First-principles data

Compound & System & Functional & Remark & Result \\
\hline
a-SiO2 slab with 4.1 surface OH per nm² & reaction O-H* + Hf(NMe2)4 → O-Hf(NMe2)3* + HNMe2 (Hf(NMe2)4 = tetrakis(dimethylamido)hafnium) at a full inhibitor layer of butanoic acid (bound by nPrCOOH + OH* → C4H7O2* + H2O; 3.4 per nm²), 1.45 nm² surface unit cell & rev-vdW-DF2//r2SCAN+rVV10 & not checked against measurements; one patch of a glass that a learned potential made; the slab has a lower form & final-state energy with products adsorbed, relative to reactants at infinite separation -0.22 eV; reaction energy between isolated reactants and isolated products -0.18 eV \\
clean Ru(10-10) surface & reaction BuSH → C4H9S* + H* (by C-H scission; BuSH = butanethiol), 0.92 nm² surface unit cell & rev-vdW-DF2//r2SCAN+rVV10 & not checked against measurements; its electronic state is in doubt; r2SCAN+rVV10's magnetism here may be an artefact & final-state energy with products adsorbed, relative to reactants at infinite separation -2.21 eV \\
(CH3)3CNH* → (CH3)3CN* + H* on Mo(111) & - & r2SCAN+rVV10//rev-vdW-DF2 & not checked against measurements & reaction energy at infinite separation of the adsorbed species -0.17 eV \\
CHC* → C2* + H* on Ir(211) & - & RPBE//rev-vdW-DF2 & not checked against measurements & reaction energy at infinite separation of the adsorbed species 0.26 eV \\